Calculated properties

We ran PBEsol+D3(BJ) on P4SO6 [P21/c] and found that its me* is 1.49 mₑ.
When Pt4In3Sn [I4/mmm] is calculated with r²SCAN, the ΔHf is -0.39 eV per atom.
We ran PBEsol on MnV5Cr2 [I4/mmm] (remark: doubtful) and found that its Hill shear modulus is 55.90 GPa and its νH is 0.389.
We ran PET-OMat-S (machine-learned potential) on AuInGeSe4 [I-4] and found that its lowest Γ-point phonon frequency excluding acoustic modes (imaginary reported as negative) is 35.11 cm⁻¹.
We ran PBEsol on Ca2PdCuP2 [P-6m2] (+2% biaxial strain parallel to (0001)) and found that its average volume per atom is 19.2 Å³ per atom.
We ran HSE06 on InGaAl6As8 [Cm] and found that its calculated energy band gap is 1.92 eV.
We ran PBEsol on MnFe3Ni3 [R3m] (remark: doubtful) and found that its magnetization M is 0.83 Bohr magnetons per atom.
We ran rev-vdW-DF2 on PtN2O2 [R-3m] (uniaxial [1-100] strain of -2.4%) and found that its average volume per atom is 13.6 Å³ per atom.
We ran r²SCAN on NaLiGaSbS4 [P2/m] (with the lattice vectors of NaLiScSbS4) and found that its calculated Eg^dir is 1.274 eV.
When TiSi3O8 [P2/m] is calculated with PBE0, the calculated Eg^dir is 3.567 eV.
When BaCaAg2As2 [P-3m1] (uniaxial [11-20] strain of -0.75%) is calculated with r2SCAN0, the calculated energy band gap is 1.41 eV.
When MgIn2SeSTe2 [P1] (P1-ordered, unlike-pair fraction 67%) is calculated with HSE06, the lattice constant a is 6.062 Å, the b is 6.212 Å, the cell parameter along the c axis is 7.289 Å, the density is 4.617 g/cm³ and the average nearest-neighbor distance ⟨dNN⟩ is 2.588 Å.
When AuCuFe2O4 [P-6m2] (-1.2% biaxial strain parallel to (0001)) is calculated with LDA, the calculated energy band gap is 0.00 eV.
We ran PBEsol on TaCoAg [Cmcm] (-0.8% uniaxial strain along [010]) and found that its average volume per atom is 14.9 Å³ per atom.
When Ca3Fe2O5Br2 [I4/mmm] (-1.5% biaxial strain parallel to (001)) is calculated with HSE06+D3(BJ), the max. atomic spin moment ms is 4.220 Bohr magnetons.
We ran HSE06 on TiZrO4 [C2/m] (-1.5% uniaxial strain along [001]) and found that its strong optical absorption onset E_onset at 10 μm⁻¹ is 5.016 eV, its reflectance at 589 nm is 12.89 %, its refractive index at 589 nm is 2.120, its extinction coefficient at 589 nm is 0.000, its refractive index at 193 nm is 2.159 and its extinction coefficient at 193 nm is 1.264. In experiments on TiZrO4 (Pbcn), the refractive index is 2.2 (film, at 500 nm).